amorphous-phase InGaZnO$_{4}$, In atom (with a share of the trapped electrons; neighbours O at 2.15, 2.16, 2.19 and 2.20 Å; nearest metal Ga at 2.92 Å; 4.7 Å from the defect) at an O vacancy holding one H (charge -1; as H on metal; the missing O was bonded to 2 Ga and 1 Zn; nearest metals Ga at 1.9 Å, Zn at 2.5 Å, Ga at 2.9 Å, Ga at 3.1 Å and In at 3.6 Å) by r2SCAN (remark: a learned potential made the glass; metals trap two of the electrons, and in HSE06 such forms are almost never as stable as charge +1; includes a lasting rearrangement of the glass) -> gain ΔN$_{s}$ in sphere-integrated s-state occupation, referenced to the same atom in the defect-free system 0.07